Computed values

With RPBE//rev-vdW-DF2, we obtain for SiH3N(CH3)2 adsorbed on Si-terminated Mo3Si(110) precovered with 7.4 Br per nm² (1.35 nm² cell) (remark: a rough estimate, and no saddle; the path's top lies elsewhere) an energy barrier for the molecule to penetrate the adlayer, relative to the gas phase of 2.11 eV.